Calculated properties

## orthorhombic GaLi₃As₂ [No. 72]
r²SCAN shifted to the HSE06 gap results
refractive index along the a axis at 589 nm: 3.53
refractive index n_b at 589 nm: 3.35
n (E ∥ c, λ = 589 nm): 4.07

## cubic GaNiV₆ [No. 200]
DFT (r2SCAN) results
remark: metallic, and in good metals electrons carry most of the heat
Pugh's ratio B/G: 2.11
speed of sound (longitudinal): 6.75 km/s
sound velocity v_T (shear mode): 3.64 km/s
mean acoustic wave velocity: 4.06 km/s
Debye temperature (Θ_D): 515 K
theoretical minimum κ_L: 1.4 W/m-K

## triclinic C₂₈H₂₀N₄O₁₀ [No. 2]
r²SCAN+rVV10 results
occupation n_2p per N atom: 2.9
band center ε_2p − E_VBM of occupied N states: -6.46 eV

## orthorhombic Fe₈Si₂B₃ [No. 59]
DFT (r2SCAN) results
magnetization M: 1.31 Bohr magnetons per atom

## tetragonal AlMgLa₂ [No. 123]
DFT (r2SCAN) results
average Bader charge of La: 0.93 e
average Bader charge of Mg: -0.46 e
average Bader charge of Al: -1.40 e

## orthorhombic HfCa₂O₄ [No. 55]
DFT (r2SCAN) results
EFG tensor eigenvalue V_zz for Ca: -2.88 ×10²¹ V/m²
EFG asymmetry parameter η at the Ca site: 0.71
magnitude of the Ca quadrupole coupling constant: 2.84 MHz
highest Ca NQR frequency: 0.575 MHz
EFG tensor eigenvalue V_zz for Hf: 26.4 ×10²¹ V/m²
EFG asymmetry parameter η at the Hf site: 0.77

## rhombohedral In₅Cl₉ [No. 167]
r²SCAN+rVV10 results
effective mass of electrons: 0.60 m_e

## monoclinic KGeF₃ [No. 11]
r²SCAN+rVV10 results
average QTAIM atomic volume of K: 19.4 Å³
average QTAIM atomic volume of Ge: 19.6 Å³
average QTAIM atomic volume of F: 16.2 Å³

## rhombohedral Fe₃SbP₆O₂₄ [No. 146]
r²SCAN+U results
K_0: 41 GPa

## monoclinic CdAgRbCl₄ [No. 11]
r²SCAN+rVV10 results
E_hull: 84 meV per atom
cohesive energy of the solid: 2.93 eV/atom
calculated density: 3.86 g/cm³

## orthorhombic NiCe₂CsS₅ [No. 71]
DFT (r2SCAN) results
formation energy: -1.73 eV/atom

## triclinic NbKCsSeS₂ [No. 2]
r²SCAN+rVV10 shifted to the HSE06 gap results
computed absorption edge offset above E_g: 0.23 eV
threshold energy for direct absorption of 10 per micrometer: 3.53 eV
direct absorption coefficient at 589 nm: 2.2 per μm
photovoltaic efficiency limit of a 0.5 μm film from direct optical transitions: 16.0 %